First-principles data

According to LAK on r²SCAN geometries, a Zn atom (neighbours O at 1.90, 1.94 and 2.07 Å; nearest metal Zn at 2.76 Å; 1.7 Å from the defect) at an O vacancy (charge +1; the missing O was bonded to 1 In and 3 Zn; nearest metals Zn at 1.7 Å, Zn at 1.7 Å, Zn at 1.9 Å, In at 2.4 Å and Ga at 3.6 Å) in a-InGaZnO (In:Ga:Zn = 1:1:4) (remark: a learned potential made the glass; this form is never the stable one in HSE06) has a s-channel spin population in the atom's projector augmented-wave sphere of 0.012 electrons, a p-electron spin moment of the atom within its PAW sphere of 0.028 electrons and an atomic d spin population ρd within the PAW radius of 0.021 electrons.
At the HSE06 on r²SCAN geometries level, an O atom (neighbours Zn at 1.88 Å (which has 3 O), In at 2.04 Å (3 O), In at 2.08 Å (5 O); 2.81 Å from the defect) at an O vacancy holding one H (charge 0; as H on metal; the missing O was bonded to 1 In, 1 Ga and 2 Zn; nearest metals Ga at 1.9 Å, Zn at 2.4 Å, Zn at 2.5 Å, In at 2.9 Å and Ga at 3.4 Å) in amorphous phase of InGaZnO4 (270 K/ps quench) (remark: a learned potential made the glass; this form is never the stable one in HSE06) shows a s-channel spin population in the atom's projector augmented-wave sphere of 0.004 electrons and a p-electron spin moment of the atom within its PAW sphere of 0.048 electrons.
According to HSE06 on r²SCAN geometries, an O atom (neighbours Zn at 1.95 Å (which has 4 O), Zn at 2.07 Å (3 O), In at 2.24 Å (5 O), In at 2.30 Å (6 O); 2.66 Å from the defect) at an O vacancy holding one H (charge 0; as H on metal; the missing O was bonded to 1 In and 3 Zn; nearest metals Zn at 1.9 Å, Zn at 2.0 Å, In at 2.2 Å, Zn at 2.2 Å and Zn at 3.1 Å) in amorphous In-Ga-Zn oxide (In:Ga:Zn = 5:1:6) (remark: a learned potential made the glass; it may ionize in a larger cell; this form is never the stable one in HSE06) has a s-channel spin population in the atom's projector augmented-wave sphere of 0.005 electrons and a p-electron spin moment of the atom within its PAW sphere of 0.025 electrons.
According to r2SCAN meta-GGA, a Ga atom (neighbours O at 1.83, 1.88 and 1.89 Å; nearest metal Zn at 2.84 Å; 1.58 Å from the defect) with the most spin in its sphere at an O vacancy (charge +1; the missing O was bonded to 1 In and 2 Ga; nearest metals Ga at 1.6 Å, Ga at 2.0 Å, In at 2.5 Å, Zn at 3.4 Å and Zn at 3.5 Å) in a-InGaZnO (In:Ga:Zn = 2:1:2) (remark: a learned potential made the glass; the structure isn't a minimum in HSE06; it may ionize in a larger cell; this form is never the stable one in HSE06) has a s-channel spin population in the atom's projector augmented-wave sphere of 0.139 electrons, a p-electron spin moment of the atom within its PAW sphere of 0.128 electrons and an atomic d spin population ρd within the PAW radius of 0.001 electrons.
At the HSE06 on r²SCAN geometries level, a Ga atom (neighbours O at 1.81, 1.81, 1.86 and 1.92 Å; nearest metal Zn at 2.95 Å; 4.54 Å from the defect) at an O vacancy (charge +1; the missing O was bonded to 2 Ga and 1 Zn; nearest metals Ga at 1.7 Å, Ga at 1.9 Å, Zn at 2.6 Å, Zn at 2.8 Å and Ga at 3.3 Å) in non-crystalline Ga-Zn oxide of metal composition Ga:Zn = 1:1 (remark: a learned potential made the glass; it may ionize in a larger cell; this form is never the stable one in HSE06) shows a s-channel spin population in the atom's projector augmented-wave sphere of 0.004 electrons, a p-electron spin moment of the atom within its PAW sphere of 0.005 electrons and an atomic d spin population ρd within the PAW radius of 0.001 electrons.
According to LAK on r²SCAN geometries, a Zn atom (neighbours O at 1.89, 1.94, 1.95 and 1.96 Å; nearest metal Ga at 3.06 Å; 3.94 Å from the defect) at an O vacancy holding one H (charge 0; as H on metal; the missing O was bonded to 3 Ga; nearest metals Ga at 1.7 Å, Ga at 1.9 Å, Ga at 2.1 Å, Zn at 2.6 Å and Zn at 3.4 Å) in non-crystalline Ga-Zn oxide of metal composition Ga:Zn = 1:2 (remark: a learned potential made the glass; it may ionize in a larger cell; this form is never the stable one in HSE06) has a s-channel spin population in the atom's projector augmented-wave sphere of 0.002 electrons, a p-electron spin moment of the atom within its PAW sphere of 0.002 electrons and an atomic d spin population ρd within the PAW radius of 0.002 electrons.
At the LAK on r²SCAN geometries level, an H atom (neighbours Zn at 1.83 Å (which has 4 O), Zn at 1.88 Å (4 O); nearest O at 2.20 and 2.26 Å) with the most spin in its sphere at interstitial H (charge 0; as H on metal; nearest metals Zn at 1.8 Å, Zn at 1.9 Å, Zn at 2.6 Å, Ga at 2.6 Å and Zn at 3.0 Å) in a-InGaZnO (In:Ga:Zn = 2:1:3) (remark: a learned potential made the glass; the structure isn't a minimum in HSE06; this form is never the stable one in HSE06) shows a s-channel spin population in the atom's projector augmented-wave sphere of 0.240 electrons.
According to HSE06 on r²SCAN geometries, a Zn atom (neighbours O at 1.94, 1.97, 1.97 and 2.03 Å; nearest metal Zn at 2.74 Å; 4.12 Å from the defect) at an O vacancy (charge +1; the missing O was bonded to 1 In and 2 Ga; nearest metals Ga at 1.8 Å, In at 2.3 Å, Ga at 2.6 Å, Ga at 3.4 Å and Ga at 3.8 Å) in a-InGaZnO (In:Ga:Zn = 2:3:1) (remark: a learned potential made the glass; this form is never the stable one in HSE06) has a s-channel spin population in the atom's projector augmented-wave sphere of 0.006 electrons, a p-electron spin moment of the atom within its PAW sphere of 0.004 electrons and an atomic d spin population ρd within the PAW radius of 0.000 electrons.
At the r2SCAN meta-GGA level, a Ga atom (neighbours O at 1.83, 1.84, 1.85 and 1.86 Å; nearest metal Ga at 3.01 Å; 6.86 Å from the defect) at an O vacancy holding one H (charge 0; as H on metal; the missing O was bonded to 1 In and 2 Ga; nearest metals Ga at 1.8 Å, In at 2.1 Å, Ga at 2.7 Å, Ga at 3.5 Å and Ga at 3.6 Å) in non-crystalline In-Ga oxide of metal composition In:Ga = 1:5 (remark: a learned potential made the glass; it may ionize in a larger cell; this form is never the stable one in HSE06) shows a s-channel spin population in the atom's projector augmented-wave sphere of 0.013 electrons, a p-electron spin moment of the atom within its PAW sphere of 0.005 electrons and an atomic d spin population ρd within the PAW radius of 0.000 electrons.
According to HSE06 on r²SCAN geometries, an O atom (neighbours Zn at 1.98 Å (which has 4 O), Zn at 2.02 Å (4 O), Zn at 2.12 Å (4 O), In at 2.15 Å (5 O); 2.67 Å from the defect) at an O vacancy holding two H (charge +1; as two H on metals; the missing O was bonded to 1 In and 3 Zn; nearest metals Zn at 1.7 Å, In at 1.9 Å, Zn at 2.2 Å, Zn at 2.7 Å and In at 3.2 Å) in non-crystalline In-Zn oxide of metal composition In:Zn = 1:2 (remark: a learned potential made the glass; this form is never the stable one in HSE06) has a s-channel spin population in the atom's projector augmented-wave sphere of 0.002 electrons and a p-electron spin moment of the atom within its PAW sphere of 0.047 electrons.
At the HSE06 on r²SCAN geometries level, an H atom (neighbours Zn at 1.67 Å (which has 4 O), In at 1.94 Å (4 O); nearest O at 2.53 and 2.73 Å; H at 2.11 Å) at an O vacancy holding two H (charge +1; as two H on metals; the missing O was bonded to 1 In, 1 Ga and 2 Zn; nearest metals In at 1.8 Å, Zn at 2.2 Å, Zn at 2.2 Å, Ga at 2.3 Å and Zn at 3.5 Å) in a-InGaZnO (In:Ga:Zn = 2:1:1) (remark: a learned potential made the glass; the structure isn't a minimum in HSE06; this form is never the stable one in HSE06) shows a s-channel spin population in the atom's projector augmented-wave sphere of 0.151 electrons.
According to LAK on r²SCAN geometries, a Zn atom (neighbours O at 1.91, 1.95 and 2.06 Å; nearest metal Zn at 2.55 Å; 2.67 Å from the defect) with the most spin in its sphere at an O vacancy holding one H (charge 0; as H on metal; the missing O was bonded to 1 Ga and 2 Zn; nearest metals Ga at 1.6 Å, Zn at 2.1 Å, Zn at 2.9 Å, Zn at 3.1 Å and Zn at 3.5 Å) in amorphous Ga-Zn oxide (Ga:Zn = 1:5) (remark: a learned potential made the glass; this form is never the stable one in HSE06) has a s-channel spin population in the atom's projector augmented-wave sphere of 0.079 electrons, a p-electron spin moment of the atom within its PAW sphere of 0.076 electrons and an atomic d spin population ρd within the PAW radius of -0.004 electrons.